Task: estimate the rev-vdW-DF2 result for GaCuI<sub>4</sub> in C2/m.
Answer: calculated largest eigenvalue gap in the neighborhood of the Fermi level 1.159 eV and calculated ε(lowest unoccupied) − ε(highest occupied) 0.000 eV